DFT results

Calculations on the 2D heterostructure MgI2/WS2 with r²SCAN+rVV10 with HSE06 band edges yield a conduction band offset (top layer relative to the bottom layer) of 1.30 eV.

With r²SCAN+rVV10 with HSE06 band edges, we obtain for the 2D heterostructure MoTeS/Mo0.25W0.75Te2 (remark: unreliable, as it has next to no gap) a conduction band offset (top layer relative to the bottom layer) of -0.985 eV.

With r²SCAN+rVV10 with HSE06 band edges, we obtain for the 2D heterostructure CdBr2/GeSe a conduction band offset (top layer relative to the bottom layer) of -0.373 eV.

Calculations on the 2D heterostructure GaS/Cu2WS4 with r²SCAN+rVV10 with HSE06 band edges yield a conduction band offset (top layer relative to the bottom layer) of 0.319 eV.

With r²SCAN+rVV10 with HSE06 band edges, we obtain for SnSb2Te4 on SnSe2 (remark: unreliable, as it has next to no gap) a conduction band offset (top layer relative to the bottom layer) of 0.460 eV.

Calculations on the 2D heterostructure HfS3/In2Se3-oct with r²SCAN+rVV10 with HSE06 band edges yield a conduction band offset (top layer relative to the bottom layer) of 0.733 eV.

Calculations on the 2D heterostructure LaOI/MoTe2 with r²SCAN+rVV10 with HSE06 band edges yield a conduction band offset (top layer relative to the bottom layer) of 1.20 eV.

Calculations on PdSe2 on SnS2 with r²SCAN+rVV10 with HSE06 band edges yield a conduction band offset (top layer relative to the bottom layer) of 1.16 eV.

With r²SCAN+rVV10 with HSE06 band edges, we obtain for the 2D heterostructure MoSi2N4/HfSeS a conduction band offset (top layer relative to the bottom layer) of 1.18 eV.

Calculations on the 2D heterostructure ZrNBr/PbI2 with r²SCAN+rVV10 with HSE06 band edges yield a conduction band offset (top layer relative to the bottom layer) of -0.180 eV.

With r²SCAN+rVV10 with HSE06 band edges, we obtain for PtTeSe on HfNCl a conduction band offset (top layer relative to the bottom layer) of -0.444 eV.

Calculations on the 2D heterostructure GeBi2Te4/In2Se3-down with r²SCAN+rVV10 with HSE06 band edges yield a conduction band offset (top layer relative to the bottom layer) of -0.712 eV.

Calculations on the 2D heterostructure Mo0.5W0.5S2/MoSeS with r²SCAN+rVV10 with HSE06 band edges yield a conduction band offset (top layer relative to the bottom layer) of 0.346 eV.

Calculations on the 2D heterostructure Mo0.75W0.25S2/HfS2 with r²SCAN+rVV10 with HSE06 band edges yield a conduction band offset (top layer relative to the bottom layer) of 0.759 eV.

With r²SCAN+rVV10 with HSE06 band edges, we obtain for ZrNCl on MoSi2N4 a conduction band offset (top layer relative to the bottom layer) of -0.978 eV.

Calculations on the 2D heterostructure PtO2/HfSe3 with r²SCAN+rVV10 with HSE06 band edges yield a conduction band offset (top layer relative to the bottom layer) of 0.0163 eV.

Calculations on CdBr2 on PtTeS with r²SCAN+rVV10 with HSE06 band edges yield a conduction band offset (top layer relative to the bottom layer) of 1.73 eV.

Calculations on the 2D heterostructure BiClTe/MoS2 with r²SCAN+rVV10 with HSE06 band edges yield a conduction band offset (top layer relative to the bottom layer) of -0.293 eV.

With r²SCAN+rVV10 with HSE06 band edges, we obtain for InSe on In2Se3-down a conduction band offset (top layer relative to the bottom layer) of -0.0858 eV.

With r²SCAN+rVV10 with HSE06 band edges, we obtain for ZrNI on WSe2 a conduction band offset (top layer relative to the bottom layer) of -0.706 eV.

Calculations on the 2D heterostructure PbFI/InSe with r²SCAN+rVV10 with HSE06 band edges yield a conduction band offset (top layer relative to the bottom layer) of -0.0802 eV.

With r²SCAN+rVV10 with HSE06 band edges, we obtain for CaI2 on ZrSe3 a conduction band offset (top layer relative to the bottom layer) of 2.12 eV.

Calculations on phosphorene on Bi2Te3 with r²SCAN+rVV10 with HSE06 band edges yield a conduction band offset (top layer relative to the bottom layer) of 1.18 eV.

With r²SCAN+rVV10 with HSE06 band edges, we obtain for the 2D heterostructure SrFI/GaSe a conduction band offset (top layer relative to the bottom layer) of 1.56 eV.